Simulation summary

Compound, Symmetry, Case, Functional, Remark, Result
formation of NH2* and H* from NH3* on the Ir(111) slab with Cp preadsorbed at a surface density of 1.9 nm⁻², -, surface cell area 1.61 nm², rev-vdW-DF2, this method missed its lab check on clean surfaces' barriers; the layer rearranges into a lower form than its reference; the layer has a lower arrangement that the search missed, reverse activation barrier from the separately adsorbed products 0.91 eV
adsorbate-free Rh(111), -, "surface Rh atom (bonded to H and 9 Rh, and to S of the adsorbate; 0.1 Å above the adsorbate-free surface's top heavy atom) beside reacted MeSH (split into CH3S (on Rh) and H (on Rh)), θ = 1.01 nm⁻²", PBEsol ΔSCF on r2SCAN+rVV10 geometries, "its lab check passed, but had no case like this; other products may be lower", "Rh 3d5/2 binding energy (referenced to the Fermi level, calibrated to one measured line) 307.06 eV; Rh 3d5/2 relative binding energy (substrate line set to zero) -0.15 eV"
N vacancy near the interface of SiO2 on Si3N4 (model 2), -, "distance to interface 2 = 4.9 Å, in a-Si3N4, Si coordination number 3", r2SCAN meta-GGA, one site in one model; a metastable level in HSE06; the carrier is trapped on other atoms nearby; its rebonding leaves an atom further out short of a bond; the same calculation in HSE06 missed its lab check, "Et − Ev (+3/+2), a-Si3N4 1.01 eV"
"EtOH adsorbed on hydroxylated α-Al2O3(1-102), with 4.1 terminal OH and 4.1 bridging OH per nm²", -, "intact molecule, surface coverage 0.82 nm^-2", r2SCAN+rVV10, -, "E_def,surf 0.49 eV; adsorbate deformation energy 0.17 eV; adsorbate-surface interaction energy relative to the deformed fragments -2.56 eV; nonlocal dispersion component of E_ads -0.30 eV"
β-gallium oxide, "C2/m, #12", "beryllium incorporated on the gallium sublattice complexed with tin incorporated on the gallium sublattice, charge +1, spin 1/2, on the Ga site with 4 O at a mean 1.84 Å and the Ga site with 6 O at a mean 2.00 Å, about Cs symmetry, nucleus: Sn with 6 O at 2.02 to 2.09 Å, part of the defect, 3.58 Å from the atom with the most spin", r2SCAN on HSE06 geometries, the isotropic part lacks core polarization, a_iso(¹¹⁹Sn) 0.29 MHz; axial component b of the tin-119 hyperfine tensor (A∥ = A_iso + 2b) -0.64 MHz
non-crystalline In-Ga oxide of metal composition In:Ga = 1:2, -, "O atom (neighbours Ga at 1.86 Å (which has 4 O), Ga at 1.88 Å (5 O), In at 2.10 Å (5 O)), defect-free, melt-quenched sample 1, broadened by 1 eV, energy scale aligned to the experimental peak of ZnO", r2SCAN with a full core hole, not checked against measurements; a learned potential made the glass, X-ray absorption cross-section σ at O K-edge peak 1 of 4 1.11 Mb; cross section at the 2nd of 4 maxima in the O K-edge NEXAFS 0.84 Mb; O K-edge NEXAFS cross section at the 3rd of 4 maxima 0.47 Mb; O K-edge absorption cross section at the 4th of 4 peaks 0.69 Mb
non-crystalline In-Ga oxide of metal composition In:Ga = 1:1, -, "O atom (bonded to 2 In and 1 Ga; 3.73 Å from the defect) at interstitial H (charge +1; as a hydroxyl; nearest metals Ga at 2.4 Å, Ga at 2.5 Å, Ga at 2.5 Å, Ga at 2.6 Å and In at 3.2 Å)", r2SCAN meta-GGA, "not checked against measurements; a learned potential made the glass; without the cell's charged background, about 0.2 eV higher per unit of positive charge; with the core hole its sign may differ", initial-state O 1s core-level shift (CLS) from the mean O binding energy in the defect-free film -0.08 eV; initial-state O 1s core-level binding energy shift relative to the same atom in the defect-free structure 0.15 eV
adsorbate-free Pt(111), -, "C atom (in CH3; bonded to 3 H, and to Pt of the surface; one of 2 alike) of reacted AlMe3 (split into CH3Al (on Pt) and 2 × CH3 (on Pt)), θ = 0.94 nm⁻²", r2SCAN ΔSCF on r2SCAN+rVV10 geometries, "its lab check passed, but had no case like this; other products may be lower", "C 1s binding energy (referenced to the Fermi level, calibrated to one measured line) 282.95 eV"
amorphous In-Ga-Zn oxide (In:Ga:Zn = 1:3:6), -, "O atom (bonded to 2 Ga and 1 Zn at 1.85 to 2.00 Å), defect-free, quenched sample 5", r2SCAN meta-GGA, such values missed their lab check; a learned potential made the glass, ¹⁷O NMR quadrupolar coupling parameter C_Q 4.44 MHz; electric-field-gradient (EFG) asymmetry η 0.65
non-crystalline In-Ga oxide of metal composition In:Ga = 1:5, -, "In atom (bonded to 5 O; to 6 O without the defect; 3.22 Å from the defect) at interstitial H (charge +1; as a hydroxyl; nearest metals Ga at 2.4 Å, Ga at 2.5 Å, Ga at 2.9 Å, In at 3.0 Å and Ga at 3.1 Å)", HSE06 on r2SCAN geometries, "such values missed their lab check, which had only other elements; a learned potential made the glass; includes a lasting rearrangement of the glass", C_Q(¹¹⁵In) 332 MHz
"Si0.5Ge0.5(100) with OH on the Si atom and H on the Ge atom of every dimer, alternating sides along the row", -, "band of the Si-O stretch of OH bonded to Si (2 modes per cell) at the reacting site after the step O-H* + MoO2Cl2 → O-MoO2Cl* + HCl, cell area 1.2 nm²", DFT (PBEsol), "not checked against measurements; one random arrangement of the alloy; the product may have lower forms; rough, from few k-points", "integrated IR absorption intensity per cell, summed over both in-plane polarisations 450 km/mol"
zinc-blende GaAs, F-43m, "Zr on Ga's site, charge 0, spin 1/2, about D2 symmetry, nucleus: Ga with 4 As at 2.45 Å, 8.03 Å from the atom with the most spin, mean of 4 alike", DD-PBE0 on HSE06 geometries, -, N↑ − N↓ in the atom's Voronoi cell 0.001 electrons
the reaction Hf(CH3O)(MeCp)2* → Hf(MeCp)2* + CH3O* on Hf/N-terminated HfN(100), -, -, harmonic transition-state theory on optB88-vdW//rev-vdW-DF2, the same calculation in rev-vdW-DF2 missed its lab check on barriers, "log10 of the forward rate constant in s⁻¹ at 200 °C 2.8; log10 of the forward rate constant in s⁻¹ at 300 °C 4.6; log10 of the forward rate constant in s⁻¹ at 400 °C 6.0; log10 of the reverse rate constant in s⁻¹ at 300 °C, per site at unit coverages 5.1"
amorphous phase of Ru72Ta18N10, -, quenched from the melt, DFT (PBEsol), a learned potential made the glass, ρ 12.9 g/cc
the aqueous cleavage of the Si-Si bond of SiF3-Si(SiH3)2GeH3 (a cluster model of SiGe) by OH⁻, -, "3 further explicit waters, etchant at 1 mol/L, associative path", PBE0-D3(BJ)/SMD//B3LYP-D4, this method missed its lab check, Gibbs energy of activation at 25 °C taken as the largest increase from the reactants or any preceding minimum 55.1 kJ/mol; log10 of the reaction rate per bond in 1/s from the Eyring equation at 25 °C with 1 M etchant 3.1
copper, "Fm-3m, #225", "Ge impurity on the (100) surface, surface: vicinal (9 -1 1), unreconstructed, step direction: [011], terrace width: 11.4 Å, line density: 1 Ge per 7.6 Å of step, site: step edge, substituting Cu", DFT (PBEsol), -, vertical distance above the unrelaxed step edge 0.00 Å; lateral offset from the unrelaxed step edge toward the lower terrace 0.00 Å; d_min(Ge-Cu) 2.50 Å
NiAl, Pm-3m, "randomly placed Sn atoms on Al sites, 25.0 per 100 lattice sites, or 50% of the Al sites", DFT (PBEsol), "the lattice partly rebuilt itself on relaxing; a cell changed shape, which a film might not allow", mass density 7.89 g/cc; ΔV/V0 vs. the defect-free crystal with equal site count (uncertainty ≥ 0.5 percentage points) 18.7 %
beta-silicon carbide, -, "silver incorporated on the carbon sublattice, defect charge of +3", HSE06 (partly with r2SCAN force constants) + T-matrix, "not checked against measurements; the defect's scattering is probably a little low; a charged defect's resonance can depend on the cell's size; from a small supercell, whose images affect the defect strongly", "lowest resonance frequency in phonon scattering from the phase shifts, including broad resonances 1.8 THz"
α-quartz silica, "P3221, #154", "fluorine interstitial, overall spin moment 1 μB when the defect charge is 0, 0 μB when it is -1", HISS, such values missed their lab check, emission FWHM at 0 K for electron capture in charge state 0 0.65 eV
β-Si3N4(0001) with surface group densities of 6.0 nm⁻² for NH2 and 6.0 nm⁻² for NH, -, "etch step (*N)SiF3 + COF2(g) → *N(COF) + SiF4(g) (COF2 breaking the last Si-N back bond; once the site has reacted with 2 HF; the site also has a dative bond), 1.50 nm² surface cell", HSE06-D3(BJ)//r2SCAN+rVV10 with a ωB97M-V cluster correction, not checked against measurements; other bonds change too; the reference surface relaxed to a lower form, reaction energy from separated reactants to separated products -0.96 eV
bare (10-10) face of GaN, -, "C atom (bonded to 3 H and C) of intact adsorbed EtSH, θ = 1.01 nm⁻²", HSE06 ΔSCF on r2SCAN+rVV10 geometries, "its lab check passed, but had no case like this; at best metastable, as a reacted form is lower", BE(C 1s) relative to E_vac of the surface prior to adsorption (single-line experimental calibration) 290.53 eV
gaseous Si(OMe)3(OCH2CF3), -, "name: trimethoxy(2,2,2-trifluoroethoxy)silane", G0W0@ωB97X-D3(BJ)//ωB97X-D3(BJ), not checked against measurements, "ionization energy of occupied level 21, counted from the highest, degenerate levels grouped 20.2 eV; ionization energy of occupied level 22, counted from the highest, degenerate levels grouped 22.4 eV; ionization energy of occupied level 23, counted from the highest, degenerate levels grouped 22.6 eV; ionization energy of occupied level 24, counted from the highest, degenerate levels grouped 23.1 eV; ionization energy of occupied level 25, counted from the highest, degenerate levels grouped 25.1 eV; ionization energy of occupied level 26, counted from the highest, degenerate levels grouped 31.4 eV"
CuAu-I ordered InGaAs2, "P-4m2, #115", "iron incorporated on the gallium sublattice, ordered alloy, ground-state structure in each charge state", HSE06 hybrid DFT, not checked against measurements, "min eig(Pij), elastic dipole tensor, q = -1, EF − E_VBM = 0 (positive for expansion) -0.1 eV; elastic dipole P_mid (intermediate eigenvalue, positive for outward expansion of the crystal), charge -1, EF = VBM -0.1 eV; largest principal elastic dipole component, q = -1, Fermi level referenced to and set at the VBM (positive sign for lattice dilation) 0.9 eV"
"Zr-doped MgZnO2 (Pmc2₁), 6.25% Zr_Mg, 1.3×10²¹ cm⁻³", -, "long-range-ordered alloy, regularly spaced neutral dopants, constrained to the pristine r2SCAN cell, no SO coupling", r2SCAN meta-GGA, the same calculation in HSE06 missed its lab check, "calculated carrier-induced bandgap shift at matched electron density (undoped host, uniform neutralising background) -0.061 eV; optical bandgap increase of the undoped host with as many excess electrons in a homogeneous neutralizing background 1.540 eV; electron optical effective mass (undoped host, same electron concentration, jellium background) 0.599 m_0; bare free-carrier plasmon energy of the impurity-free host with the same number of added electrons in jellium 2.47 eV"
rutile titanium dioxide, -, "aluminum incorporated on the titanium sublattice complexed with fluorine incorporated on the oxygen sublattice, charge -1, spin 1/2, about C1 symmetry, nucleus: Ti with 6 O at 1.88 to 2.06 Å, 2.89 Å from the atom with the most spin", HSE06 hybrid DFT, -, N↑ − N↓ in the atom's Voronoi cell 0.066 electrons; s contribution to the site's PAW-sphere spin magnetisation 0.001 electrons; integrated d spin density inside the atomic PAW sphere 0.066 electrons
the reaction CH3C(CH)O* → CH3CCH* + O* on Co/Si-terminated CoSi2(110), -, -, RPBE//rev-vdW-DF2, -, "ETS − EIS, with the adsorbed reactant as initial state 0.59 eV"
hydroxyl-covered monoclinic ZrO2(001) with a bridging OH density of 7.5 × 10¹⁴ cm⁻², -, "Hf atom (in C6H16HfN2; bonded to 2 N, and to 3 O of the surface) of the adsorbed product of the step O-H* + O-Hf(NEtMe)3* → (O)2Hf(NEtMe)2* + HNEtMe (earlier: Hf(NEtMe)4 binds at O-H and loses NEtMe as HNEtMe), θ = 0.93 nm⁻²", r2SCAN ΔSCF on r2SCAN+rVV10 geometries, "its lab check passed, but had no case like this; its calibration, in a metal, may not carry over; the product may have lower forms; less sure for a transition metal in a compound", BE(Hf 4f7/2) relative to E_vac of the surface prior to adsorption (single-line experimental calibration) 20.67 eV
Ni2Al3, "P-3m1, #164", "tungsten incorporated on the aluminum sublattice, energetically preferred site among the inequivalent ones", optB86b-vdW on r2SCAN geometries, not checked against measurements, "W impurity formation energy, referenced to bulk W and bulk Al 2.53 eV"
Sc–O bond cleavage in Sc(OH)F(H2O)-OSc(OH)2(H2O) (a cluster model of Sc2O3) by HF together with H3O⁺ in aqueous solution, -, "3 more waters included explicitly, 1 mol dm⁻³ etchant with its components already associated, metal first takes up the new ligand", LC-ωPBE-D3(BJ)/SMD//B3LYP-D4, "this method missed its lab check; includes the metal's uptake of water; the metal may hold too few waters; forms with a further bridge, which can be much lower, were left out", free energy of the pre-reaction complex with respect to the isolated reactants at 25 °C -161.0 kJ/mol
HCHO* on hfac-precovered Ru(0001) (1.3 hfac/nm²), -, "1.59 nm² cell, hfac: hexafluoroacetylacetonate", r2SCAN+rVV10//rev-vdW-DF2, the same calculation in rev-vdW-DF2 missed its lab check on clean surfaces, E_ads (negative if bound) -1.66 eV
"Si(100)-(2×1), with one Cl on each dimer atom", -, "surface Si atom (bonded to 3 Si, and to O of the adsorbate; 1.9 Å below the adsorbate-free surface's top heavy atom) beside reacted BuPO3H2 (bonded to the surface, from which Cl came loose), coverage 0.42 per nm²", r2SCAN ΔSCF on r2SCAN+rVV10 geometries, "its lab check passed, but had no case like this; other products may be lower", BE(Si 2p3/2) relative to E_vac of the surface prior to adsorption (single-line experimental calibration) 106.18 eV; Si 2p3/2 relative binding energy (substrate line set to zero) 1.25 eV; Si 2p3/2 BE shift from the substrate line (initial-state part only) 0.96 eV; final-state relaxation term in BE(Si 2p3/2) − BE(substrate Si 2p3/2) 0.29 eV
interstitial O near the interface of HfO2 on Ge(001), -, "0.5 Å into the Ge from interface 1, the upper (001) face of Ge against HfO2, bonded to 2 Ge at charge +2, bonded to 1 Ge + 1 Hf at charge -2", r2SCAN meta-GGA, one site in one model; includes a wider rearrangement of the stack; not converged with the cell's size; the same calculation in HSE06 missed its lab check, "spacing of the (q/q−1) and (q+1/q) charge transition levels, U_eff = ε(q/q−1) − ε(q+1/q), at q = +1 -0.19 eV"